Computed values

compound  space group  method  real permittivity ε′ at 633 nm  absorptive part ε2 of the complex permittivity for 633 nm light
Sr6Bi3O2  I4/mmm  r2SCAN+rVV10  6.1  0.24
CuAu7Ga2Sb2  I4/mmm, tetragonal  r2SCAN meta-GGA  -19  17
Ca2Rh4GeP3  P-4m2, tetragonal  r2SCAN meta-GGA  -6.0  14
IrSe2  Pnma, orthorhombic  r2SCAN meta-GGA  9.2  14
LaPtGa2Ge  I4mm, tetragonal  r2SCAN meta-GGA  2.9  24
AuSc4N3  P63/mmc, hexagonal  r2SCAN meta-GGA  -0.86  5.8
ordered Zr0.5Ti0.5As0.5P0.5  P63mc, hexagonal  r2SCAN meta-GGA  1.9  20
Y4Ni2InGe4  C2/m, monoclinic  r2SCAN meta-GGA  5.0  21
ScPt2Sn  Fm-3m, cubic  r2SCAN meta-GGA  -7.9  6.6
PdPt3Ge4  Pm, monoclinic  r2SCAN meta-GGA  6.4  21
W2Ga5  P4/mbm, tetragonal  r2SCAN meta-GGA  2.3  24
BaIrP  Cmce, orthorhombic  r2SCAN meta-GGA  8.2  14